Formula	Symmetry	Method	Remark	Enthalpy of mixing ΔH_mix from the Pmmm end members Ta₅NbC₆ and Cr₅NbC₆ [meV/atom]
orthorhombic C6 Cr3 Nb1 Ta2	Pmmm	DFT (LDA)	doubtful: it includes the strain energy of another functional's geometry	87.94